rutile SnO2 (P42/mnm), Mn on Sn's site, charge 0, spin 3/2, about D2h symmetry, nucleus: Sn with 6 O at 2.05 to 2.09 Å, 3.67 Å from the atom with the most spin, mean of 4 alike; HSE (remark: the isotropic part lacks core polarization); isotropic ¹¹⁹Sn hyperfine coupling a -15.4 MHz; axial ¹¹⁹Sn hyperfine coupling b (A∥ = a + 2b) -0.88 MHz